compound, space group, functional, remark, formation energy from the elements [eV/atom]
Mo2S3Se, Imm2, mBEEF, doubtful: it includes the strain energy of another functional's geometry, -0.55
SnAu2BaSe4, I222, DFT (r2SCAN), -, -0.83